Computed values

1. clean GaAs(001)-c(4×4)α, reaction Zn(CH3)2(g) → ZnCH3* + CH3* (dissociative adsorption; ZnCH3 goes to the Ga atom and CH3 to the As atom) at the two atoms of one dimer (bare Ga and bare As), the dimer is the middle one of its block, 1.28 nm² cell: r2SCAN+rVV10 d_Zn-Ga (new bond, final state) 2.49 Å, d_C-As (new bond, final state) 1.96 Å